{"compound": "zinc-blende ZnS(110), with one H2S for each top Zn, a third of them split into SH and H", "system": "band of the Mo-O stretch of O bonded to Mo (the higher in wavenumber of 2 such; one mode per cell) at the reacting site after the step S-H* + MoO2Cl2 → S-MoO2Cl* + HCl, 1.2 nm² cell", "method": "rev-vdW-DF2", "remark": "the product may have lower forms", "vibrational frequency in the harmonic approximation [1/cm]": 974}
{"compound": "Al- and P-codoped o-Hf₀.₅Zr₀.₅O₂ (Pca2₁), Al at 6.25% and P at 6.25% of the cation sublattice", "system": "stress-free, one quasi-random Hf14Zr14Al2P2O64 cell, single domain, axis 1 the long one and 3 along the polarization as counted from fluorite", "method": "HSE", "remark": "not checked against measurements; functionals disagree widely", "d33,f (clamped film, along c) [pm/V]": -3.06}
{"compound": "missing O atom near the interface of SiO₂ on a relaxed Si₀.₂₅Ge₀.₇₅(001) substrate", "system": "0.1 Å into the Si0.25Ge0.75 from interface 1, total charge 0, reaction: Si-Si + HF → Si-F + H-Si", "method": "r²SCAN", "remark": "one path at one site in one model; an end point may not be fully relaxed; the path dips below its start; the path dips below its end; not checked against measurements", "ΔE_rxn [eV]": -0.01}
{"compound": "amorphous oxide of In and Ga in the atomic ratio 3:1", "system": "Ga atom (bonded to 4 O at 1.82 to 1.87 Å), defect-free, quenched sample 6", "method": "r2SCAN with semicore states", "remark": "such values missed their lab check; a learned potential made the glass", "nuclear quadrupole coupling constant C_Q of ⁷¹Ga [MHz]": -7.1}
{"compound": "Ti substituting for Si at the Σ5 (310)[001] symmetric tilt grain boundary in fluorite CoSi2", "system": "1.12 solute atoms per nm²", "method": "r²SCAN", "remark": "a lower structure may exist", "minimum Ti-Co distance [Å]": 2.50, "minimum Ti-Si distance [Å]": 2.51, "QTAIM (Bader) atomic charge of the Ti solute [e]": 1.39, "grain boundary expansion relative to the clean boundary, measured along the boundary normal [Å]": -0.03}
{"compound": "reaction SiBr₂I* → SiBrI* + Br* on Si-terminated ZrSi₂(021) (axes c < a < b)", "method": "harmonic transition-state theory on RPBE//rev-vdW-DF2", "remark": "the saddle is mainly another motion than the bond's breaking", "decadic logarithm of the forward rate coefficient in s⁻¹ at 200 °C": 9.4, "decadic logarithm of the forward rate coefficient in s⁻¹ at 300 °C": 9.8, "decadic logarithm of the forward rate coefficient in s⁻¹ at 400 °C": 10.2, "lg(k_rev/s⁻¹) at 300 °C, site-normalised, unit coverages": 1.8}
{"compound": "a-InGaZnO₄ (cooling rate 270 K/ps)", "system": "H atom (neighbours Ga at 1.79 Å (which has 5 O), In at 1.97 Å (5 O); nearest O at 2.45 and 2.56 Å) at an O vacancy with one H 3.7 Å away (charge 0; as H on metal; the missing O was bonded to 2 In and 1 Ga; the metals nearest to the vacant site are In at 2.0 Å, Zn at 2.2 Å, Zn at 2.6 Å, Zn at 2.7 Å and Ga at 2.9 Å)", "method": "LAK on r2SCAN geometries", "remark": "a learned potential made the glass; it may ionize in a larger cell", "s-orbital spin population in the atom's PAW sphere [electrons]": 0.007}
{"compound": "amorphous In-Ga oxide (In:Ga = 2:1)", "system": "O atom (bonded to 2 In and 1 Ga; 3.40 Å from the defect) at interstitial H (charge -1; as H on metal; nearest metals In at 1.7 Å, Ga at 2.6 Å, In at 2.8 Å, In at 3.0 Å and In at 3.4 Å)", "method": "r²SCAN", "remark": "not checked against measurements; a learned potential made the glass; usually not the lowest form at this charge; includes a lasting rearrangement of the glass; without the cell's charged background, about 0.2 eV higher per unit of positive charge; with the core hole its sign may differ", "initial-state O 1s core-level shift (CLS) from the mean O binding energy in the defect-free film [eV]": 0.10, "defect-induced initial-state shift in the O 1s binding energy of the same atom [eV]": 0.07}